1. FeRh4AuGa2 (space group P4/mmm), +3% biaxial strain in the (001) plane, other dimensions held: PET-OMat-S (machine-learned potential) (remark: doubtful: it relaxed to a cell whose proportions differ from the given one's by over 8%) strain energy 28.51 meV/atom, ⟨σ_∥⟩ (tension positive) 9.861 GPa
2. TiRu6Si5 (space group Cmmm): AM05 density of electronic states g(E) within roughly 0.4 eV on either side of the Fermi level 0.204 states/eV per atom
3. Cs2Na2NiPdSe4 (space group Pmm2): HSE06 heat of formation -0.89 eV per atom
4. Mn4FeRu3Ni4Sn4 (space group P-43m): PBEsol+DMFT largest long-lived d-shell local moment in the paramagnetic state 3.628 Bohr magnetons, maximum instantaneous local moment of a d shell 3.770 Bohr magnetons
5. SrCuNi2F8 (space group Cmmm): r2SCAN ρ 4.439 g/cm^3, mean NN distance 2.022 angstrom, unit-cell parameter a 6.730 angstrom, b lattice parameter 7.176 angstrom, unit-cell parameter c 6.515 angstrom, average distance from the Ni site to its 6 nearest neighbors 2.038 angstrom
6. Cu4Ca2SiGeS8 (space group Amm2): MS1 reciprocal of the direction-averaged inverse hole effective mass 0.895 m0
7. BaCrSe3 (space group Pm-3m): r2SCAN (remark: not the ground state) density of electronic states g(E) within roughly 0.2 eV on either side of the Fermi level 0.666 states/eV per atom, spin polarization ratio near the Fermi energy 33.54 %, Voigt–Reuss–Hill shear modulus 20.25 GPa, Hill-averaged Young's modulus 54.47 GPa, c11 97.42 GPa, c12 39.00 GPa
8. Li3LuBi2 (space group P-3m1): PBEsol average volume per atom 21.4 Å3/atom